Mn7CdO12 (Im-3, no. 204) was studied in r²SCAN+U, where its interband ε2 at 0.5 eV equals 7.7, its interband ε2 at 0.75 eV equals 8.8, its interband ε2 at 1 eV equals 7.7, its interband ε2 at 1.25 eV equals 4.5, its interband ε2 at 1.5 eV equals 2.5 and its interband ε2 at 2 eV equals 2.6.

CaSr8P6 (R-3, no. 148) was studied in r²SCAN + SOC, where its spin splitting of the valence band equals 0.00 meV, its k-linear spin-splitting coefficient of the valence band equals 0.00 eV Å, its conduction-electron spin splitting equals 0.00 meV and its linear spin-splitting coefficient of the conduction band equals 0.00 eV Å.

Al9Fe2La (I4_1/amd, no. 141) was studied in r2SCAN, where its average net Bader charge per La atom equals 1.35 e, its average net Bader charge per Fe atom equals -3.29 e and its average net Bader charge per Al atom equals 0.58 e.

CuPt2La2 (Immm, no. 71) was studied in r2SCAN, where its average Bader volume of La equals 21.9 Å3, its average Bader volume of Pt equals 25.0 Å3 and its average Bader volume of Cu equals 17.5 Å3.

Within r²SCAN+rVV10, ZrSnF6 (P2/c) is found to have an elastic tensor component C46 of -2.1 GPa.

Within r2SCAN, AuCu6 (R-3m, no. 166) is found to have a bare intraband plasma frequency ħω_p of 8.35 eV, a LSPR quality factor −ε′/ε″ (λ = 633 nm) of 1.6, an absorptance averaged over the solar spectrum in the opaque limit of 19 %, a daylight transmittance of a 10 nm film of 40 %, a hyperbolic bandwidth of 0.00 eV and a ⟨ε2^inter⟩ (800–2500 nm) of 7.7.

Cd8Te7Se (F-43m, no. 216) was studied in GW (G0W0@r²SCAN), where its calculated bandgap energy equals 1.6 eV.

Within r²SCAN shifted to the HSE06 gap, PbTeF6 (P2_1/c, no. 14) is found to have a lowest photon energy with direct absorption coefficient α_dir ≥ 1 μm⁻¹ of 6.17 eV, a calculated onset–gap separation (E_onset − E_gap) of 0.12 eV, a lowest photon energy with direct absorption coefficient α_dir ≥ 10 μm⁻¹ of 6.46 eV, an absorption coefficient at 589 nm from direct transitions of 0.00 per μm and a photovoltaic efficiency limit of a 0.5 μm film from direct optical transitions of 0.0 %.

Within r²SCAN+rVV10 shifted to the HSE06 gap, PbSr4Se5 (I4/m, no. 87) is found to have a lowest photon energy with direct absorption coefficient α_dir ≥ 1 μm⁻¹ of 2.76 eV, a calculated onset–gap separation (E_onset − E_gap) of 0.02 eV, a lowest photon energy with direct absorption coefficient α_dir ≥ 10 μm⁻¹ of 2.76 eV, an absorption coefficient at 589 nm from direct transitions of 0.00 per μm and a photovoltaic efficiency limit of a 0.5 μm film from direct optical transitions of 7.6 %.

InTl3K2I6 (C2/m, no. 12) was studied in r²SCAN+rVV10, where its volume equals 42 Å³ per atom.

Within r²SCAN+rVV10, Ac3NdK4S8 (R-3m, no. 166) is found to have an average net Bader charge per K atom of 0.81 e, an average net Bader charge per Nd atom of 1.98 e, an average net Bader charge per Ac atom of 2.06 e and an average net Bader charge per S atom of -1.42 e.

Ga3Ag2Ba (Cmcm, no. 63) was studied in r2SCAN, where its interband ε2 at 0.5 eV equals 40, its interband ε2 at 0.75 eV equals 31, its interband ε2 at 1 eV equals 46, its interband ε2 at 1.25 eV equals 45, its interband ε2 at 1.5 eV equals 34 and its interband ε2 at 2 eV equals 26.

Al4GaRh5 (P4/mmm, no. 123) was studied in r2SCAN, where its ⟨ε2^inter⟩ (800–2500 nm) equals 19.

Within r²SCAN+rVV10, NpPdSrSe3 (P2_1/m, no. 11) is found to have a DOS at EF of 0.16 per eV per atom.

Zn3PCl3 (Pm) was studied in HSE06, where its calculated direct band gap equals 2.74 eV and its calculated band gap including spin-orbit coupling equals 2.74 eV.

Within r2SCAN, Ni8PdPt6 (C2/m) is found to have a DOS at EF of 0.90 per eV per atom.

C20H24CdCl2N4O10 (P-1, no. 2) was studied in r²SCAN + SOC, where its spin splitting of the valence band equals 0.00 meV, its k-linear spin-splitting coefficient of the valence band equals 0.00 eV Å, its conduction-electron spin splitting equals 0.00 meV and its linear spin-splitting coefficient of the conduction band equals 0.00 eV Å.

Within r2SCAN, Al3ZnPt4 (I4/mmm, no. 139) is found to have a volume of 14 Å³ per atom.

Within r²SCAN+rVV10, BaK2SbF (P4/mmm, no. 123) is found to have an energy above the convex hull of 0.0 meV per atom, a cohesive energy (E_coh) of 3.36 eV/atom, a mass per unit volume of 3.97 g cm⁻³ and a formation enthalpy with spin-orbit coupling of -1.812 eV/atom.

Within r2SCAN, CuPd4Co (P4/mmm, no. 123) is found to have an average Bader volume of Co of 10.7 Å3, an average Bader volume of Pd of 15.3 Å3 and an average Bader volume of Cu of 10.9 Å3.

Mg3In4Sn4 (C2/m) was studied in r2SCAN, where its volume equals 25 Å³ per atom.

andremeyerite Fe2BaSi2O7 was studied in r²SCAN+U shifted to the HSE06 gap, where its lowest photon energy with direct absorption coefficient α_dir ≥ 1 μm⁻¹ equals 3.88 eV, its calculated onset–gap separation (E_onset − E_gap) equals 0.55 eV, its lowest photon energy with direct absorption coefficient α_dir ≥ 10 μm⁻¹ equals 6.01 eV, its absorption coefficient at 589 nm from direct transitions equals 0.00 per μm and its photovoltaic efficiency limit of a 0.5 μm film from direct optical transitions equals 0.2 %.

Within r2SCAN, CrWV (I4mm, no. 107) is found to have an ωp of 6.14 eV, a Fermi velocity vF (rms) of 6.97 ×10⁵ m/s, a product of resistivity and mean free path of 9.37 ×10⁻¹⁶ Ω m², a smallest principal plasma frequency of 5.62 eV, a maximum plasma frequency of 6.38 eV and a product of resistivity and electron mean free path along the most favourable axis of 8.69 ×10⁻¹⁶ Ω m².

Within r²SCAN+rVV10, BaGa2Br6 (R3) is found to have a splitting of the top two valence bands of 0.95 eV.